Computed values

According to HSE, Ti2NbSb [Ama2, No. 40] (biaxial ε_∥ = -1.5%, (001) plane) has a theoretical VBM–CBM gap of 0.00 eV.
At the OFR2 level, AsAl3N2P2 [P3m1, No. 156] shows a theoretical VBM–CBM gap of 0.00 eV.
According to vdW-DF-C09, RbNbCl6 [C2/m, No. 12] (remark: doubtful) has an electron effective mass m* of 1.45 mₑ.
At the HISS level, β-CoGa (pressurized to 15 GPa) shows a mean density of states in a window of roughly ±0.2 eV centred on E_F of 0.225 states/eV per atom and an average v_F of 4.124 10⁵ m/s.